DFT results

According to HSE06 on r²SCAN geometries, an O atom (bonded to 3 Ga and 1 Zn; to 3 Ga without the defect; 2.60 Å from the defect) at an O vacancy holding two H (charge 0; as two H on metals; the missing O was bonded to 1 Ga and 3 Zn; nearest metals Ga at 1.8 Å, Zn at 2.0 Å, Zn at 2.2 Å, Zn at 2.2 Å and Ga at 3.0 Å) in amorphous oxide with a metal composition of In:Ga:Zn = 1:3:2 (remark: such values missed their lab check; a learned potential made the glass; the sign means little, as η is near 1) has a nuclear quadrupole coupling constant C_Q of ¹⁷O of 2.93 MHz. At the HSE06 on r²SCAN geometries level, an O atom (bonded to 1 Ga and 2 Zn; 3.08 Å from the defect) at an O vacancy (charge 0; the missing O was bonded to 1 In, 1 Ga and 2 Zn; nearest metals Ga at 1.5 Å, Zn at 1.5 Å, In at 2.2 Å, Zn at 2.5 Å and Zn at 3.6 Å) in InGaZnO4 (amorphous, quench rate = 3 K/ps) (remark: such values missed their lab check; a learned potential made the glass) shows a nuclear quadrupole coupling constant C_Q of ¹⁷O of 4.25 MHz. At the LAK on r²SCAN geometries level, an O atom (bonded to 2 In and 1 Ga; 2.89 Å from the defect) at an O vacancy holding one H (charge +1; as H on metal; the missing O was bonded to 3 In; nearest metals In at 2.0 Å, In at 2.2 Å, In at 2.5 Å, Ga at 3.4 Å and In at 3.4 Å) in amorphous In-Ga oxide (In:Ga = 1:1) (remark: such values missed their lab check; a learned potential made the glass) shows a nuclear quadrupole coupling constant C_Q of ¹⁷O of 4.13 MHz. According to HSE06 on r²SCAN geometries, an O atom (bonded to 3 In and 1 Zn at 2.03 to 2.30 Å) in amorphous In-Zn oxide (In:Zn = 2:1) (defect-free, quenched sample 1) (remark: such values missed their lab check; a learned potential made the glass; the sign means little, as η is near 1) has a nuclear quadrupole coupling constant C_Q of ¹⁷O of 3.67 MHz. According to r2SCAN, an O atom (bonded to 2 In and 2 Zn; 3.94 Å from the defect) at an O vacancy holding two H (charge +2; as one H on metal and a hydroxyl; the missing O was bonded to 3 In; nearest metals In at 1.9 Å, In at 2.1 Å, In at 2.3 Å, In at 3.1 Å and Ga at 3.3 Å) in amorphous In-Ga-Zn oxide (In:Ga:Zn = 2:1:1) (remark: such values missed their lab check; a learned potential made the glass) has a nuclear quadrupole coupling constant C_Q of ¹⁷O of -2.01 MHz and a η (EFG) of 0.43. At the HSE06 on r²SCAN geometries level, an O atom (bonded to 1 In and 2 Ga; 3.92 Å from the defect) at an O vacancy (charge +2; the missing O was bonded to 4 In; nearest metals In at 2.0 Å, In at 2.2 Å, In at 2.5 Å, Ga at 3.2 Å and In at 3.5 Å) in amorphous In-Ga oxide (In:Ga = 1:2) (remark: such values missed their lab check; a learned potential made the glass; includes a lasting rearrangement of the glass) shows a nuclear quadrupole coupling constant C_Q of ¹⁷O of 6.08 MHz. At the r2SCAN level, an O atom (of a hydroxyl; neighbours Ga at 2.02 Å (which has 5 O), Ga at 2.02 Å (5 O), Zn at 2.29 Å (5 O); H at 0.971 Å; 0.97 Å from the defect) at interstitial H (charge -1; as a hydroxyl; nearest metals Ga at 2.5 Å, Ga at 2.6 Å, Zn at 2.7 Å, Zn at 2.7 Å and Zn at 3.0 Å) in amorphous oxide with a metal composition of In:Ga:Zn = 2:1:2 (remark: such values missed their lab check; a learned potential made the glass; it may ionize in a larger cell; metals trap two of the electrons, and in HSE06 such forms are almost never as stable as charge +1; includes a lasting rearrangement of the glass) shows a nuclear quadrupole coupling constant C_Q of ¹⁷O of -6.52 MHz and a η (EFG) of 0.77. At the HSE06 on r²SCAN geometries level, an O atom (neighbours Ga at 1.86 Å (which has 4 O), In at 2.11 Å (5 O), In at 2.22 Å (5 O); 3.56 Å from the defect) at an O vacancy holding one H (charge -1; as H on metal; the missing O was bonded to 4 In; nearest metals In at 1.9 Å, In at 2.0 Å, In at 2.3 Å, In at 2.3 Å and Ga at 3.5 Å) in amorphous oxide with a metal composition of In:Ga:Zn = 3:1:2 (remark: such values missed their lab check; a learned potential made the glass; metals trap two of the electrons, and in HSE06 such forms are almost never as stable as charge +1) shows a nuclear quadrupole coupling constant C_Q of ¹⁷O of -3.21 MHz and a η (EFG) of 0.72. At the HSE06 on r²SCAN geometries level, an O atom (bonded to 2 In and 2 Zn; 3.07 Å from the defect) at an O vacancy (charge +2; the missing O was bonded to 1 In and 3 Zn; nearest metals In at 2.1 Å, Zn at 2.3 Å, Zn at 2.5 Å, Zn at 2.8 Å and Ga at 3.4 Å) in amorphous In-Ga-Zn oxide (In:Ga:Zn = 1:1:2) (remark: such values missed their lab check; a learned potential made the glass) shows a nuclear quadrupole coupling constant C_Q of ¹⁷O of -3.01 MHz. At the LAK on r²SCAN geometries level, an O atom (bonded to 1 In and 3 Zn; 3.57 Å from the defect) at an O vacancy holding two H (charge 0; as two H on metals; the missing O was bonded to 1 In and 3 Zn; nearest metals Zn at 2.0 Å, Zn at 2.1 Å, In at 2.4 Å, Zn at 2.6 Å and Zn at 2.6 Å) in non-crystalline In-Zn oxide of metal composition In:Zn = 1:5 (remark: such values missed their lab check; a learned potential made the glass) shows a nuclear quadrupole coupling constant C_Q of ¹⁷O of -2.70 MHz. According to LAK on r²SCAN geometries, an O atom (bonded to 2 Ga and 1 Zn; 1.90 Å from the defect) at interstitial H (charge +1; as a hydroxyl; nearest metals Ga at 2.3 Å, Ga at 2.4 Å, Ga at 2.5 Å, Ga at 2.5 Å and Ga at 3.1 Å) in non-crystalline Ga-Zn oxide of metal composition Ga:Zn = 5:1 (remark: such values missed their lab check; a learned potential made the glass) has a nuclear quadrupole coupling constant C_Q of ¹⁷O of -4.26 MHz. At the LAK on r²SCAN geometries level, an O atom (bonded to 1 In and 2 Zn; 3.71 Å from the defect) at an O vacancy holding one H (charge -1; as H on metal; the missing O was bonded to 2 In and 2 Zn; nearest metals Zn at 1.8 Å, Zn at 1.9 Å, In at 2.1 Å, In at 2.5 Å and Zn at 3.6 Å) in amorphous In-Ga-Zn oxide (In:Ga:Zn = 4:2:3) (remark: such values missed their lab check; a learned potential made the glass; it may ionize in a larger cell; metals trap two of the electrons, and in HSE06 such forms are almost never as stable as charge +1) shows a nuclear quadrupole coupling constant C_Q of ¹⁷O of 4.73 MHz. According to r2SCAN, an O atom (bonded to 4 Ga; 3.60 Å from the defect) at an O vacancy holding one H (charge -1; as H on metal; the missing O was bonded to 3 Ga; nearest metals Ga at 1.8 Å, Ga at 2.2 Å, Ga at 2.4 Å, Ga at 2.8 Å and Zn at 3.2 Å) in amorphous oxide with a metal composition of In:Ga:Zn = 1:4:1 (remark: such values missed their lab check; a learned potential made the glass; it may ionize in a larger cell; metals trap two of the electrons, and in HSE06 such forms are almost never as stable as charge +1) has a nuclear quadrupole coupling constant C_Q of ¹⁷O of 2.70 MHz and a η (EFG) of 0.30. At the HSE06 on r²SCAN geometries level, an O atom (bonded to 2 Ga and 1 Zn; 3.31 Å from the defect) at interstitial H (charge -1; as a hydroxyl; nearest metals In at 2.5 Å, Zn at 2.5 Å, In at 2.9 Å, Zn at 3.0 Å and In at 3.2 Å) in amorphous In-Ga-Zn oxide (In:Ga:Zn = 2:2:1) (remark: such values missed their lab check; a learned potential made the glass; metals trap two of the electrons, and in HSE06 such forms are almost never as stable as charge +1; includes a lasting rearrangement of the glass) shows a nuclear quadrupole coupling constant C_Q of ¹⁷O of 5.49 MHz. At the LAK on r²SCAN geometries level, an O atom (bonded to 1 Ga and 3 Zn; 3.88 Å from the defect) at interstitial H (charge -1; as a hydroxyl; nearest metals Zn at 2.3 Å, Zn at 2.4 Å, Ga at 2.4 Å, Zn at 2.7 Å and Zn at 2.9 Å) in amorphous oxide with a metal composition of In:Ga:Zn = 1:3:6 (remark: such values missed their lab check; a learned potential made the glass; metals trap two of the electrons, and in HSE06 such forms are almost never as stable as charge +1; the sign means little, as η is near 1) shows a nuclear quadrupole coupling constant C_Q of ¹⁷O of -2.51 MHz. According to LAK on r²SCAN geometries, an O atom (bonded to 2 Ga and 2 Zn at 1.87 to 2.45 Å) in non-crystalline Ga-Zn oxide of metal composition Ga:Zn = 1:2 (quenched, defect-free, sample ID 1) (remark: such values missed their lab check; a learned potential made the glass) has a nuclear quadrupole coupling constant C_Q of ¹⁷O of -2.16 MHz. At the HSE06 on r²SCAN geometries level, an O atom (bonded to 1 In, 1 Ga and 2 Zn; 3.97 Å from the defect) at an O vacancy holding one H (charge +1; as H on metal; the missing O was bonded to 1 In, 1 Ga and 1 Zn; nearest metals Ga at 1.7 Å, Zn at 1.9 Å, In at 2.9 Å, Zn at 3.5 Å and Ga at 3.5 Å) in amorphous oxide with a metal composition of In:Ga:Zn = 1:2:1 (remark: such values missed their lab check; a learned potential made the glass; includes a lasting rearrangement of the glass) shows a nuclear quadrupole coupling constant C_Q of ¹⁷O of 2.70 MHz. According to LAK on r²SCAN geometries, an O atom (bonded to 4 In at 2.14 to 2.30 Å) in amorphous In-Ga-Zn oxide (In:Ga:Zn = 5:1:6) (defect-free, quenched sample 3) (remark: such values missed their lab check; a learned potential made the glass) has a nuclear quadrupole coupling constant C_Q of ¹⁷O of 2.78 MHz. According to HSE06 on r²SCAN geometries, an O atom (bonded to 3 In and 1 Zn; 3.69 Å from the defect) at interstitial H (charge +1; as a hydroxyl; nearest metals Zn at 2.2 Å, In at 2.6 Å, In at 2.7 Å, In at 2.8 Å and In at 2.9 Å) in amorphous oxide with a metal composition of In:Ga:Zn = 10:1:1 (remark: such values missed their lab check; a learned potential made the glass; the sign means little, as η is near 1) has a nuclear quadrupole coupling constant C_Q of ¹⁷O of 3.19 MHz.